First-principles data

Task: estimate the DFT-PBEsol result for Ta2TiVC4 [C2/m] (-1% uniaxial strain along [010]).
Answer: largest V–ligand distance in the first coordination shell 2.135 Å and mean lateral strain ε_lat 0.238 %

Task: estimate the DFT-PBEsol result for aluminum orthoarsenate [I-4, No. 82] (+1.6% (001) biaxial strain).
Answer: electron effective mass m* 0.60 m_0

Q: What does DFT (r2SCAN) give for MgO₆Sc₂Sn [Imm2, No. 44]?
A: The calculated density is 4.550 g/cm³, the nearest-neighbor distance averaged over all atoms is 2.018 Å, the lattice constant a is 5.640 Å, the b-axis length is 8.260 Å, the unit cell dimension c is 5.153 Å and the avg. 1NN shell distance (Sn site) is 1.949 Å.

Q: What does GFN1-xTB (tight binding) give for Co₂NiSi₆ [Cmcm, No. 63]?
A: The energy per atom referenced to the I4/mmm atomic arrangement is -1.750 meV atom⁻¹.

Q: What does DFT-PBEsol give for ordered In₀.₅Al₀.₅P₀.₅As₀.₅ [Pmm2, No. 25]?
A: The V/N is 24.1 Å^3/atom.

Task: estimate the PBE0@PBE result for ordered Na₀.₅Li₀.₅Ta₀.₅Nb₀.₅S₃ [R3, No. 146].
Answer: calculated E_gap 2.48 eV

In experiments on Ga2Se3 (cubic, F-43m), the formation enthalpy is -408.8 kJ/mol (298 K).
Task: estimate the PBE+D3(BJ) result for gallium sesquiselenide [R-3m, No. 166].
Answer: E_form -0.45 eV atom⁻¹

Task: estimate the PBE+D3(BJ) result for titanium disulphide [P-3m1, No. 164] (uniaxial strain ∥ [11-20]: +2.25%).
Answer: mean Fermi speed 3.180 10⁵ m/s, strain energy 3.472 meV atom⁻¹ and stress along the uniaxial loading direction (positive for tension) 2.951 GPa

Q: What does SevenNet-l3i5 (machine-learned potential) give for Al₂C₄Nb₃Ti₃ [P3m1, No. 156]?
A: The V/N is 13.2 Å^3/atom.

Q: What does DFT-PBEsol give for a 2D slab of Bi₂MnTe₄ (ε_biax = -0.8% in plane)?
A: The magnetic moment is 0.71 μ_B/atom.

Q: What does SevenNet-l3i5 (machine-learned potential) give for CO2 [Fm-3m]?
A: The total-energy difference E − E_P41212 is 2866 meV atom⁻¹.

In experiments on Au5Ba (P6/mmm), a = 5.69, c = 4.54 Å (CaZn5 type).
Task: estimate the DFT (r2SCAN) result for Au₅Ba [P6/mmm, No. 191] (remark: doubtful).
Answer: unit cell dimension c 4.481 Å

Task: estimate the SevenNet-l3i5 (machine-learned potential) result for AlLuO₆Sc₂ [P-6m2, No. 187] (at 16 GPa).
Answer: V/N 11.2 Å^3/atom

Task: estimate the DFT-PBE result for ScBN2 [Cm] (+1% biaxial strain in the (001) plane).
Answer: largest B–ligand distance in the first coordination shell 1.693 Å and relative change in the (001) interplanar spacing -0.810 %

Q: What does DFT-PBEsol give for ordered IrSi₀.₂₅Ge₀.₇₅ [Cm, No. 8]?
A: The calculated density is 13.40 g/cm³, the nearest-neighbor distance averaged over all atoms is 2.436 Å, the lattice constant a is 12.72 Å, the b-axis length is 3.716 Å, the unit cell dimension c is 5.383 Å and the conventional unit cell angle β is 98.77 deg.

Q: What does PET-OMAD-S (machine-learned potential) give for AgAuHg₂ [Pmm2, No. 25] (-1.5% (001) biaxial strain)?
A: The V/N is 18.6 Å^3/atom.